First-principles data

AgYSe2 (P3m1) | DFT-PBE | density 5.204 g/cm³ | mean distance to the nearest neighbour 2.712 Å | lattice constant a 4.708 Å | lattice constant c 5.896 Å | mean distance from the Y site to its 4 nearest neighbours 2.767 Å [observed: AgYSe2 (orthorhombic, AgErSe2 type, P212121): density 5.79 g/cm³ (X-ray density)]
cubic Ba2BiTaO6, +1.5% [001] uniaxial strain | DFT-PBE | density 7.671 g/cm³ | mean distance to the nearest neighbour 2.249 Å | shortest distance from Bi to its first shell of neighbours 2.326 Å | longest distance from Bi to its first shell of neighbours 2.380 Å | mean transverse strain -0.302 %
Li2PbSnTe4 (I-4) | DFT-PBEsol | density 4.972 g/cm³ | mean distance to the nearest neighbour 2.793 Å | lattice constant a 6.533 Å | lattice constant c 13.30 Å | mean distance from the Li site to its 4 nearest neighbours 2.774 Å
Pb2InTaO6 (lead indium tantalate) (Pmm2) | rev-vdW-DF2 | density 9.239 g/cm³ | mean distance to the nearest neighbour 2.064 Å | lattice constant a 4.025 Å | lattice constant b 8.204 Å | lattice constant c 4.388 Å | mean distance from the Ta site to its 5 nearest neighbours 1.970 Å
rock-salt titanium(III) nitride (Fm-3m), under biaxial strain of +1% in the (110) plane | DFT-PBEsol | density 5.455 g/cm³ | mean distance to the nearest neighbour 2.106 Å | shortest distance from N to its first shell of neighbours 2.106 Å | longest distance from N to its first shell of neighbours 2.123 Å | strain normal to the (110) plane -0.604 % [observed: unstrained TiN (cubic (fcc), Fm-3m): density 5.4 g/cm³]
BeHgS2 (R3m) | DFT-r2SCAN | density 5.768 g/cm³ | mean distance to the nearest neighbour 2.202 Å | lattice constant a 3.755 Å | lattice constant c 19.36 Å | mean distance from the Be site to its 4 nearest neighbours 2.203 Å
Ti2PdPt (Pmm2) | DFT-PBEsol | density 10.94 g/cm³ | mean distance to the nearest neighbour 2.715 Å | lattice constant a 2.742 Å | lattice constant b 4.567 Å | lattice constant c 4.817 Å | mean distance from the Pt site to its 12 nearest neighbours 2.771 Å
AlGaS3 (C2/m) | DFT-PBEsol | density 3.362 g/cm³ | mean distance to the nearest neighbour 2.284 Å | lattice constant a 15.51 Å | lattice constant b 3.616 Å | lattice constant c 6.963 Å | β of the conventional cell 102.7 °
Sr2ZrTiO6 (Amm2) | DFT-PBEsol | density 5.170 g/cm³ | mean distance to the nearest neighbour 2.062 Å | lattice constant a 7.940 Å | lattice constant b 5.730 Å | lattice constant c 5.793 Å | mean distance from the Sr site to its 5 nearest neighbours 2.699 Å
SrCePdO4 (I4mm) | DFT-PBE | density 6.447 g/cm³ | mean distance to the nearest neighbour 2.103 Å | lattice constant a 3.849 Å | lattice constant c 13.85 Å | mean distance from the Pd site to its 5 nearest neighbours 2.097 Å
Mo2GeC (P-4m2) | DFT-PBE | density 7.121 g/cm³ | mean distance to the nearest neighbour 2.134 Å | lattice constant a 3.083 Å | lattice constant c 6.786 Å | mean distance from the Mo site to its 2 nearest neighbours 1.950 Å
LiInO2 (lithium indate) (P-6m2) | DFT-PBE | density 5.011 g/cm³ | mean distance to the nearest neighbour 2.112 Å | lattice constant a 3.731 Å | lattice constant c 4.225 Å | mean distance from the In site to its 4 nearest neighbours 2.134 Å